{"compound": "transition state of the gas-phase ligand exchange CoCp2 + Al(CH3)3 → Co(CH3)Cp + Al(CH3)2Cp", "system": "quartet path, step 1 of 2", "method": "ωB97X-D3(BJ)", "aluminum–carbon distance for the bond that the reaction forms [Å]": 2.47, "Mayer bond order for the aluminum–carbon bond established in the course of the reaction": 0.34}
{"compound": "complex of Al(SiCl₃)(CH₃)₂ with SiCl₃CH₃ resulting from gas-phase silyl group transfer between Al(CH₃)₃ and Si₂Cl₆", "system": "multiplicity = 1", "method": "ωB97X-D3(BJ)", "r_Al–C (bond cleaved in the reaction) [Å]": 4.01, "bond order (Mayer) of the Al–C bond broken on going from reactants to products": 0.00, "length of the Si-Si bond cleaved in the reaction [Å]": 4.37, "Mayer bond order of the Si-Si bond cleaved in the reaction": 0.00, "aluminum–silicon distance for the bond that the reaction forms [Å]": 2.44, "Mayer bond order for the aluminum–silicon bond established in the course of the reaction": 0.79}
{"compound": "reactant complex of the gas-phase ligand exchange ScCp2Cl + AlH3 → ScHCpCl + AlH2Cp", "system": "multiplicity = 1", "method": "ωB97X-D3(BJ)", "aluminum–carbon distance for the bond that the reaction forms [Å]": 3.64, "Mayer bond order for the aluminum–carbon bond established in the course of the reaction": 0.00}
{"compound": "reactant complex of the gas-phase ligand exchange Rh(EtCp)(cod) + Al(CH3)3 → Rh(CH3)(cod) + Al(EtCp)(CH3)2", "system": "singlet; cod: 1,5-cyclooctadiene", "method": "ωB97X-D3(BJ)", "aluminum–carbon distance for the bond that the reaction forms [Å]": 2.48, "Mayer bond order for the aluminum–carbon bond established in the course of the reaction": 0.27}